When CuNb2S5O (space group P1) is calculated with r2SCAN meta-GGA, the frequency of the lowest Γ-point optical mode (negative values denote imaginary frequencies) is 89.73 cm-1.

We ran PET-OMAD-S (machine-learned potential) on tetragonal LuTi$_2$Ga$_4$ (space group No. 139) (+1.2% uniaxial strain along [001]) and found that its frequency of the lowest Γ-point optical mode (negative values denote imaginary frequencies) is 57.96 cm-1.

We ran r2SCAN+D4 on cubic AcSCl (space group No. 216) (+1% biaxial strain in the (111) plane) and found that its frequency of the lowest Γ-point optical mode (negative values denote imaginary frequencies) is 150.1 cm-1, its orientationally averaged electronic relative permittivity ε$_r$,∞ is 4.331, its direction-averaged n(0) is 2.081 and its birefringence Δn (n$_e$ − n$_o$) is 0.001.

We ran DFT (PBEsol) on tetragonal TaTiNb$_4$Si$_4$ (space group No. 83) (-0.5% biaxial strain in the (001) plane) and found that its frequency of the lowest Γ-point optical mode (negative values denote imaginary frequencies) is 115.0 cm-1.

We ran r2SCAN meta-GGA on ordered Mg0.25Zn0.75Se0.25S0.25Te0.5 (space group Pm) and found that its frequency of the lowest Γ-point optical mode (negative values denote imaginary frequencies) is 46.46 cm-1.

We ran HSE06+D3(BJ) on monoclinic C$_2$H$_3$AgClN (space group No. 11) (at 1.5 GPa) and found that its frequency of the lowest Γ-point optical mode (negative values denote imaginary frequencies) is 28.68 cm-1.

We ran DFT (PBEsol) on CuPt-ordered GaAs$_{0.5}$P$_{0.5}$ and found that its frequency of the lowest Γ-point optical mode (negative values denote imaginary frequencies) is 67.56 cm-1, its mean κ$_{lat}$ (T = 300 K) is 36.42 W m-1 K-1, its lattice contribution to the thermal conductivity normal to the c axis at 300 K is 37.73 W m-1 K-1, its c-axis lattice thermal conductivity at 300 K is 33.81 W m-1 K-1 and its average κ$_L$ at 300 K (isotopically pure) is 37.32 W m-1 K-1. In experiments on GaAs0.5P0.5 (alloy, F-43m), the thermal conductivity is 0.14 W/(cm K) (polycrystal, 273 K, Te-, Se- or Si-doped, n = 2-4e18 cm-3).

When rhombohedral SrPtF (space group No. 166) is calculated with r2SCAN meta-GGA, the frequency of the lowest Γ-point optical mode (negative values denote imaginary frequencies) is 68.60 cm-1.